Calculated properties

* Cs₂MoO₂S₂ (space group C2/c): GGA-PBEsol lowest optical phonon at the zone centre (negative if imaginary) 27.02 cm⁻¹, mean electronic relative permittivity 3.455, long-wavelength refractive index (mean over directions) 1.859
* Rb₂Ga₂SeTe₃ (space group C2): r2SCAN+D3(BJ)+SOC volume 35.1 Å³/atom
* KRbCa₂AsSb (space group P4mm): LDA elastic constant C33 38.16 GPa, elastic constant C44 5.00 GPa, Poisson's ratio (Hill average) 0.312, longitudinal speed of sound in a polycrystal 3.365 km/s, transverse speed of sound in a polycrystal 1.757 km/s, elastic Debye temperature 179.5 K
* HfNi2Si2 (space group I4/mmm): GGA-PBEsol (remark: without LO-TO splitting) highest zone-center phonon 520 cm-1